First-principles data

| Crystal | Symmetry | Theory | Optical absorption per unit volume of a small spherical particle in water between 400 and 700 nm [μm²/μm³] | Optical absorption per unit volume of a small spherical particle in water between 700 and 1350 nm [μm²/μm³] |
|---|---|---|---|---|
| Sc-Rh-In compound Sc$_{3}$Rh$_{2}$In$_{4}$ | P$\bar{6}$ | r2SCAN | 13 | 4.6 |
| Ti-W compound TiW$_{7}$ | R$\bar{3}$m | r2SCAN | 12 | 4.1 |
| Ba-Au-Sn compound BaAuSn$_{2}$ | C2/c | r2SCAN | 16 | 5.7 |
| Hf-Pd-Ag compound Hf$_{2}$Pd$_{9}$Ag | P4/mmm | r2SCAN | 9.8 | 5.4 |
| AgSSe$_{3}$Sn$_{2}$ | R$\bar{3}$m | r²SCAN+rVV10 | 6.3 | 3.2 |
| cubic Laves phase GdPt$_{2}$ | - | r2SCAN | 11 | 4.5 |
| Hf$_{3}$PdN (hafnium palladium nitride) | Cmcm | r2SCAN | 20 | 5.1 |
| La-Rh-Au compound La$_{3}$RhAu$_{2}$ | C2/m | r2SCAN | 23 | 3.8 |
| Au$_{2}$HfIn$_{3}$IrZr$_{2}$ | Amm2 | r2SCAN | 14 | 5.1 |
| Hf$_{4}$AlGe (hafnium aluminum germanide) | P4/mcc | r2SCAN | 15 | 6.3 |
| Ba-Sr-Ca-Ag compound BaSrCa$_{2}$Ag$_{4}$ | R$\bar{3}$m | r2SCAN | 29 | 13 |
| Pt3AgB | Imm2 | r2SCAN | 19 | 4.8 |